Computed values

compound & space group & system & theory & remark & result \\
\hline
MgMnCoPt & P-43m & - & HSE12 & - & calculated bandgap 0.0 eV \\
Li$_5$Ir$_6$Al & No. 71 & - & N12 & - & calculated bandgap 0.0 eV \\
Mg2GeSe4 & Fd-3m & +0.75% biaxial strain in the (001) plane & mBEEF & - & volume per atom 23 Å³/atom \\
Ca4AgSnN2 & Amm2 & +1.2% uniaxial strain along [001] & DFT-PBEsol & - & volume per atom 21 Å³/atom \\
MgCdCo$_2$Ni$_2$In$_2$ & No. 115 & under an applied pressure of 4 GPa & DFT-r2SCAN & doubtful & volume per atom 14 Å³/atom \\
NaAg$_3$HfS$_4$ & No. 215 & - & MACE-MPA-0 (machine-learned potential) & without LO-TO splitting & highest-frequency Γ mode without LO–TO splitting 356 cm-1 \\
SeOI$_2$ & No. 59 & - & AK13 & - & m$_h$* (harmonic average over directions) 0.574 m_0 \\
Pt$_2$In$_3$ & No. 164 & ε_[0001] = -1.5%, uniaxial & vdW-DF-cx & - & DOS near E$_F$ (about ±0.2 eV) 0.257 states/eV per atom; strain energy 1.618 meV atom⁻¹; stress along the uniaxial loading direction (positive for tension) -1.944 GPa \\
NbMo$_2$SiC$_4$ & No. 156 & P3m1 site ordering, fraction of unlike pairs = 40% & mBEEF & - & calculated bandgap 0.0 eV \\
Y$_2$CoNi$_4$Si$_3$ & No. 115 & ε_[100] = -2%, uniaxial & DFT-PBEsol & - & 589 nm reflectivity 54.64 %; refractive index at 589 nm 2.342; k at 589 nm 3.079; refractive index at 193 nm 1.881; k at 193 nm 1.924 \\
La3Al15Ge5O37 & Cc & - & DFT-HSE06 & - & volume per atom 10 Å³/atom \\
C₁₂F₈AuN₅O₃ & C2 & - & rVV10 & - & G$_{Hill}$ 2.53 GPa; E$_{VRH}$ 6.75 GPa; Poisson's ratio (Voigt–Reuss–Hill average) 0.335 \\
H$_5$NCl$_2$ & No. 44 & - & PET-OMat-S+D3(BJ) (machine-learned potential) & - & volume per atom 14 Å³/atom \\
RbAlAsH & No. 186 & - & MACE-MPA-0+D3(BJ) (machine-learned potential) & - & bulk modulus B 38 GPa \\
In3AlGaP2As3 & Pm & -0.8% uniaxial strain along [001] & PET-OMAD-S (machine-learned potential) & - & volume per atom 25 Å³/atom \\
CrAu$_6$In & No. 123 & antiferromagnetic order between adjacent (100) planes & DFT-r2SCAN & - & DOS near E$_F$ (about ±0.4 eV) 0.372 states/eV per atom; largest local magnetic moment (spin contribution) 3.966 μB; ΔE vs. ferromagnetic start 21.75 meV per Cr atom \\
ZnSnO$_2$ & No. 74 & - & r2SCAN+D3(BJ) & - & formation enthalpy -1.3 eV per atom \\
HfSnGe$_2$O$_8$ & No. 12 & - & DFT-PBEsol & without LO-TO splitting & highest-frequency Γ mode without LO–TO splitting 792 cm-1 \\
Cu$_4$NiAl$_5$ & No. 123 & - & DFT-PBEsol & - & volume per atom 13 Å³/atom \\
SrNiSeO$_6$ & No. 149 & - & DFT-HSE06 & - & calculated bandgap 3.1 eV \\
CaCu$_3$O$_4$ & No. 65 & - & MACE-MPA-0 (machine-learned potential) & - & volume per atom 12 Å³/atom \\
Ni3Te4 & C2/m & - & PET-OMat-S (machine-learned potential) & - & formation enthalpy -0.2 eV per atom \\
ZrTiN$_2$ & No. 5 & - & HSEsol & - & calculated bandgap 0.0 eV \\
Ti$_2$InSi & No. 123 & cell parameters taken from Ti$_2$InGa & DFT-r2SCAN & - & average distance from each atom to its closest neighbor 2.755 Å; mean Si-site bond distance (CN = 12) 2.771 Å \\
CuS$_2$C$_2$O$_6$H$_6$ & No. 2 & - & PBEsol+SOC & doubtful & m$_h$* (harmonic average over directions) 4.127 m_0 \\
AuAg & No. 141 & initial structure Fddd & DFT-HSE06 & - & DOS near E$_F$ (about ±0.2 eV) 0.233 states/eV per atom; avg. Fermi velocity v$_F$ 14.23 10⁵ m/s; relative total energy (I41/amd phase taken as zero) 0.040 meV atom⁻¹ \\
Ag$_3$POSe$_3$ & No. 8 & - & SevenNet-0 (machine-learned potential) & - & bulk modulus B 25 GPa \\
selenium trioxide (SeO$_3$) & No. 114 & under an applied pressure of 4 GPa & DD-RSH-CAM & - & calculated minimum direct energy gap 6.230 eV \\
Ba$_6$ZrO$_8$ & No. 225 & - & DFT-HSE06 & - & lattice parameter a 10.74 Å; mass density 5.585 g/cm3; average distance from each atom to its closest neighbor 2.438 Å \\
Na3Ba3Sb2Bi & P-62m & +2.4% shear strain between [11-20] and [0001] & DFT-HSE06 & - & calculated bandgap 1.3 eV \\
Mg$_4$ZnSeTe$_4$ & No. 8 & - & DFT-HSE06 & - & calculated bandgap 2.9 eV \\
BiSnPS$_6$ & No. 146 & +3% equibiaxial strain in (0001) & DFT (LDA) & - & calculated minimum direct energy gap 0.721 eV \\